First-principles data

| Compound | Space group | System | Method | Remark | Result |
|---|---|---|---|---|---|
| Lu-doped wurtzite Al0.67Sc0.33N with Lu on 2.08% of cation sites | - | fully relaxed, single Al31Sc16LuN48 SQS, single domain | GGA-PBEsol | the same calculation in r2SCAN+rVV10 missed its lab check | piezoelectric charge constant d33 32.4 pm/V; piezoelectric charge constant d31 -11.6 pm/V; piezoelectric charge constant d15 -2.5 pm/V; d33,f (clamped film, along c) 15.25 pm/V |
| inward chlorine diffusion at RuAl(100) (Al-terminated) | - | 1.4 Cl atoms per nm², from the lowest-energy adsorption site to the lowest-energy subsurface site at depth ≤ 2.15 Å | r2SCAN+rVV10 + harmonic transition-state theory on rescaled rev-vdW-DF2 geometries and vibrations | not checked against measurements; a lower route may have been missed; the saddle leads to a state with a displaced host atom | log₁₀ k (T = 200 °C, k in s⁻¹) -78.2; log₁₀ k (T = 300 °C, k in s⁻¹) -62.5; log₁₀ k (T = 400 °C, k in s⁻¹) -51.5 |
| fluorinated monoclinic ZrO2(-111), with 18.0 F per nm² | - | reaction Zr(C2H5)4* → Zr vacancy + Zr(C2H5)4(g) at a top Zr atom (originally bonded to already come out onto the surface, 6.4 Å from its site, and has 6 F), in a rebuilt form of the surface, 1.33 nm² cell | rev-vdW-DF2//r2SCAN+rVV10 | not checked against measurements; includes a rearrangement of the surface; the surface has many rebuilt forms, and lower ones may exist; the surface is metastable, as it has a lower form | energy cost of releasing the etch product from the surface into the gas phase 1.69 eV |
| D023-ZrGa3 | I4/mmm | r2SCAN structure | r2SCAN + spin-orbit coupling | - | product of bulk resistivity and electron mean free path for current along a, with constant mean free path 15.2 ×10⁻¹⁶ Ω m²; ρ₀λ product along c (constant mean free path approximation) 32.0 ×10⁻¹⁶ Ω m²; constant-mean-free-path ρλ (harmonic mean over the three principal axes) 18.4 ×10⁻¹⁶ Ω m² |